Simulation summary

[OFR2] Ga2AlNP2 (space group Cm), In substituting for Ga (site 1 of 4), 1 in 12 (remark: doubtful: it includes the strain energy of another functional's geometry): substitution energy E_sub = 0.2 eV
[r2SCAN] Sn3Ge2Si7 (space group #156), substitutional C on the Si site (site 7 of 7), 1/21 substitution: substitution energy E_sub = 1.1 eV
[r2SCAN] Zr2TiSn (space group #123), substitutional Ta on the Zr site, 1/16 substitution: substitution energy E_sub = 0.6 eV
[PBEsol] TaMoCN (space group #164), substitutional B on the C site, 1/8 substitution: substitution energy E_sub = 0.6 eV
[WC] Cu4SnSb (space group #216), substitutional Mg on the Sn site, 1/4 substitution (remark: doubtful: it includes the strain energy of another functional's geometry): substitution energy E_sub = -1.1 eV
[r2SCAN+SOC] La2PdAu3Ge4 (space group #99), substitutional In on the Au site (5-fold site), 1/12 substitution (remark: doubtful: it includes the strain energy of another functional's geometry): substitution energy E_sub = 1.0 eV
[SevenNet-0 (machine-learned potential)] ScMnRh2 (space group #123), substitutional Ag on the Rh site, 1/16 substitution: substitution energy E_sub = 1.2 eV
[PET-OMat-S (machine-learned potential)] MgScZr2C (space group #123), substitutional Mn on the Mg site, 1/8 substitution: substitution energy E_sub = 1.2 eV
[r2SCAN] InGeGaTe3 (space group #156), substitutional Si on the Ga site, 1/4 substitution (remark: doubtful): substitution energy E_sub = 0.9 eV
[HSE06] Sc4CS3 (space group I4/mmm), Cl substituting for S (site 2 of 2), 1 in 12: substitution energy E_sub = 1.8 eV
[r2SCAN+SOC] Rh3BSn (space group #140), substitutional Ga on the Sn site, 1/6 substitution: substitution energy E_sub = -0.1 eV
[r2SCAN+SOC] La3Te4 (space group I-43d), S substituting for Te, 1 in 16 (remark: doubtful: it includes the strain energy of another functional's geometry): substitution energy E_sub = -0.7 eV
[vdW-DF3-opt1] InGa2Al4N7 (space group #160), substitutional Se on the N site (site 5 of 7), 1/21 substitution (remark: doubtful: it includes the strain energy of another functional's geometry): substitution energy E_sub = 3.7 eV
[r2SCAN] K2Mg3SiP4 (space group #5), substitutional Ag on the Mg site (site 1 of 3), 1/9 substitution: substitution energy E_sub = 2.3 eV
[PBEsol] Ag2CuSnSe4 (space group #82), substitutional Fe on the Cu site, 1/4 substitution: substitution energy E_sub = 0.0 eV
[HSE06] zinc-blende MgSe, substitutional W on the Mg site, 1/27 substitution: substitution energy E_sub = 6.0 eV
[r2SCAN+SOC] damiaoite (PtIn2), substitutional As on the Pt site, 1/8 substitution: substitution energy E_sub = 0.9 eV
[PBEsol] In3AlAsSb3 (space group #38), substitutional Zn on the Al site, 1/4 substitution (remark: doubtful: it includes the strain energy of another functional's geometry): substitution energy E_sub = 0.9 eV
[r2SCAN-L] W4S7Te (space group #6), substitutional Se on the S site (site 7 of 7), 1/28 substitution (remark: doubtful: it includes the strain energy of another functional's geometry): substitution energy E_sub = 0.5 eV
[PBEsol] Hf3Pd4Bi2Sb2 (space group #42), substitutional Ta on the Hf site (site 2 of 2), 1/9 substitution: substitution energy E_sub = 2.2 eV
[WC] BaZrO3 (space group #140), substitutional Bi on the Zr site, 1/8 substitution (remark: doubtful: it includes the strain energy of another functional's geometry): substitution energy E_sub = 8.7 eV
[HSE06] Ta7NbN8 (space group #5), substitutional O on the N site (site 4 of 4), 1/24 substitution: substitution energy E_sub = -0.4 eV
[SevenNet-l3i5+D3(BJ) (machine-learned potential)] Y2CS (space group R-3m), Si substituting for C, 1 in 7: substitution energy E_sub = 0.6 eV
[PBEsol] rock-salt CdS (space group #225), substitutional Cr on the Cd site, 1/27 substitution (remark: doubtful): substitution energy E_sub = -0.1 eV